First-principles data

| Compound | Symmetry | System | Functional | Remark | Largest long-lived d-shell local moment in the paramagnetic state [μB] | Maximum short-time (τ = 0) d-shell moment [μB] |
|---|---|---|---|---|---|---|
| rhombohedral ScVO<sub>3</sub> | R3c | - | PBEsol+DMFT | - | 1.919 | 2.137 |
| orthorhombic copper metagermanate | - | point defect Bi<sub>Ge</sub>, 25% Bi substitution | PBEsol+DMFT | not the ground state | 0.867 | 0.952 |